ferroelectric orthorhombic HfO2, C substituting for O adjacent to an interstitial H atom (C_O–H_i), charge +1, at a 3-fold site of O, C1 symmetry
functional: HSE06 at r2SCAN's lattice
hydrogen–carbon bond distance in the defect center: 1.090 Å